We ran r²SCAN with semicore states on an O atom (bonded to 2 Ga and 2 Zn at 1.94 to 2.08 Å) in amorphous InGaZnO4 (cooled at 270 K/ps) (defect-free, quenched sample 7) (remark: such values missed their lab check; a learned potential made the glass) and found that its ¹⁷O C_Q is 2.79 MHz.
We ran r²SCAN with spin–orbit coupling on La1 Mg2 Pd1 (#63) (r²SCAN geometry, a < c < b setting) and found that its product of bulk resistivity and electron mean free path for current along a, with constant mean free path is 14.4 ×10⁻¹⁶ Ω m², its ρλ along the b axis at constant λ is 43.5 ×10⁻¹⁶ Ω m², its ρλ along the c axis at constant λ is 24.0 ×10⁻¹⁶ Ω m² and its product of bulk resistivity and electron mean free path ρ0λ (constant λ, conductivity averaged over directions) is 22.4 ×10⁻¹⁶ Ω m².
When gaseous Hnacnac (name: N,N'-dimethyl-2,4-pentanediimine (enamine)) is calculated with binary-encounter-Bethe (BEB) theory on Hartree-Fock orbitals with an ωB97M-V threshold (remark: not checked against measurements), the total electron ionization cross section at 8 eV is 0.273 Å², the total electron ionization cross section at 10 eV is 0.838 Å², the total electron ionization cross section at 12 eV is 1.65 Å², the total electron ionization cross section at 15 eV is 3.19 Å², the total electron ionization cross section at 20 eV is 7.54 Å² and the total electron ionization cross section at 30 eV is 14.4 Å².
When Al (#225) (relaxed [100] tensile loading at a fixed hydrostatic pressure of 4 GPa, with the pressurized crystal as the stress and strain reference) is calculated with DFT (r2SCAN), the ε_trans along [010] at ε_axial = +15% is -3.1 % and the ε_trans along [010] at ε_axial = +17.5% is -3.5 %.